r2SCAN+rVV10 predicts that recoil-free γ-ray resonance absorption by ruthenium-99 in C₁₀H₁₄Br₂Ru (P1̄) has a δIS (Ru, rel. to Ru metal) of -0.69 mm/s, a quadrupole coupling eQV_zz at the Ru site of 0.72 mm/s, a Vzz(Ru) of 9.31 ×10²¹ V/m² and a quadrupole asymmetry parameter for ruthenium of 0.63.